DFT results

rev-vdW-DF2 run on CH₃N(C)CHCHN(CH₂)CH₂/δ-Ni₂Si(100) (Ni-terminated, axes b < a < c) finished: shortest interfacial C–Ni bond, adsorbate C to surface Ni = 1.88 angstrom, shortest interfacial C–Si bond, adsorbate C to surface Si = 2.07 angstrom, r_max(C–N), adsorbate-internal bonds = 1.46 angstrom, intra-adsorbate C–C bond length = 1.43 angstrom
rev-vdW-DF2 run on C2H5 adsorbed on Ni(111) finished: shortest interfacial C–Ni bond, adsorbate C to surface Ni = 2.08 angstrom, r_max(C–H), adsorbate-internal bonds = 1.14 angstrom, intra-adsorbate C–C bond length = 1.54 angstrom
rev-vdW-DF2 run on CCHCHCHC adsorbed on the O-precovered (8.5 nm⁻²), Al/Ni-terminated NiAl(110) surface, in-plane cell area 0.94 nm² (remark: the layer rearranges into a higher form than its reference, and a lower one may exist) finished: shortest interfacial C–Ni bond, adsorbate C to surface Ni = 1.91 angstrom, shortest interfacial C–Al bond, adsorbate C to surface Al = 2.11 angstrom, intra-adsorbate C–C bond length = 1.40 angstrom, r_max(C–H), adsorbate-internal bonds = 1.10 angstrom